{"formula": "hydroxylated α-cristobalite SiO₂(101) with 4.9 single silanols per nm²", "case": "reaction Hf-O-H* + Ti(OMe)4 → Hf-O-Ti(OMe)3* + MeOH (next cycle's ligand exchange; following O-H* + HfCl4 → O-HfCl3* + HCl and then O-HfCl3* + H2O → O-HfCl2(OH)* + HCl and then O-HfCl2(OH)* + H2O → O-HfCl(OH)2* + HCl and then O-HfCl(OH)2* + H2O → O-Hf(OH)3* + HCl; the grafted Hf is bonded to one O and one OH of the surface), surface cell area 1.63 nm²", "xc": "RPBE//r2SCAN+rVV10", "remark": "not checked against measurements", "precursor-state adsorption energy before reaction (negative = bound) [eV]": -0.49, "reaction energy ΔE, separated reactants → separated products [eV]": -0.13, "energy change from separated reactants to products still adsorbed on the surface [eV]": -0.36, "ΔE_des of the gaseous product [eV]": 0.23}
{"formula": "F-terminated Si(111) with one F per top-layer Si atom", "case": "etch step (*Si)3Si• + CCl4(g) → (*Si)3SiCl + CCl3(g) (the dangling bond taking Cl from CCl4), surface unit cell of 1.15 nm²", "xc": "HSE06-D3(BJ)//r2SCAN+rVV10 with a ωB97M-V cluster correction", "remark": "not checked against measurements", "adsorption energy of the unreacted molecule (negative = exothermic) [eV]": -0.47, "overall reaction energy, separated reactants to separated products [eV]": -1.30, "reaction energy with products still adsorbed, relative to the separated reactants [eV]": -1.58, "energy change on desorption of the gaseous product [eV]": 0.28}
{"formula": "clean Si₀.₅Ge₀.₅(001)-(2×1) strained to Si (−2.0%)", "case": "reaction SiH3CH3(g) → SiH2CH3* + H* (dissociative adsorption; SiH2CH3 goes to the Si atom and H to the Ge atom) at the two atoms of one dimer (bare Si and bare Ge), surface cell area 2.36 nm²", "xc": "RPBE//r2SCAN+rVV10", "remark": "not checked against measurements; one random arrangement of the alloy", "precursor-state adsorption energy before reaction (negative = bound) [eV]": 0.17, "overall reaction energy, from the separated reactants to the product [eV]": -1.19}
{"formula": "fluorinated monoclinic HfO₂(1̄11) surface at a F coverage of 18.3 nm⁻²", "case": "ligand transfer F* + TiCl4 → Cl* + TiFCl3, which hands Cl to a top Hf atom (originally bonded to 5 F and 3 O), surface unit cell of 1.31 nm²", "xc": "rev-vdW-DF2//r2SCAN+rVV10", "remark": "not checked against measurements; the starting site has a lower form; the surface is metastable, as it has a lower form", "adsorption energy of the unreacted molecule (negative = exothermic) [eV]": -0.30, "reaction energy with products still adsorbed, relative to the separated reactants [eV]": -0.02}
{"formula": "β-Si₃N₄(0001) with NH₂ at 6.0 × 10¹⁴ cm⁻² and NH at 6.0 × 10¹⁴ cm⁻²", "case": "reaction N-H* + SiHCl3 → N-SiCl3* + H2 (first ligand exchange), 1.50 nm² surface cell", "xc": "HSE06-D3(BJ)//r2SCAN+rVV10", "remark": "not checked against measurements", "energy of adsorption of the unreacted species (exothermic taken as negative) [eV]": -0.74, "overall reaction energy ΔE (isolated reactants → isolated products) [eV]": -1.19, "relative energy of the adsorbed product state before desorption (separated reactants = 0) [eV]": -1.28, "energy required to desorb the gaseous product [eV]": 0.08}
{"formula": "otherwise H-covered Ge(001)-2×1", "case": "reaction SiHCl3(g) → SiHCl2* + Cl* (dissociative adsorption) at the two atoms of one dimer (bare Ge and bare Ge), 2.56 nm² cell", "xc": "RPBE//r2SCAN+rVV10", "remark": "not checked against measurements", "precursor-state adsorption energy before reaction (negative = bound) [eV]": 0.14, "overall reaction energy, from the separated reactants to the product [eV]": -0.62}
{"formula": "otherwise H-covered 4H-SiC(000-1) with bilayer steps", "case": "reaction AlCl3(g) → AlCl2* + Cl* (dissociative adsorption) at two neighbouring atoms of a step's edge (bare Si and bare Si), 2.62 nm² cell", "xc": "HSE06-D3(BJ)//r2SCAN+rVV10", "remark": "not checked against measurements; a structure isn't fully relaxed; its electronic state is in doubt", "precursor-state adsorption energy before reaction (negative = bound) [eV]": -3.75}